First-principles data

Crystal, Space group, System, Method, Integrated spin magnetization in the atom's Voronoi volume [electrons], Local s-channel spin population (PAW-sphere projection) [electrons], p-orbital spin population in the atom's PAW sphere [electrons], d-projected spin magnetization within the atom's PAW sphere [electrons]
diamond cubic elemental silicon, Fd-3m, "Au-H pair (Au_Si–H_i), charge -1, spin 1/2, about C1 symmetry, nucleus: Si with 4 Si at 2.36 to 2.37 Å, 3.81 Å from the atom with the most spin", hybrid DFT (HSE06), 0.035, 0.003, 0.013, 0.001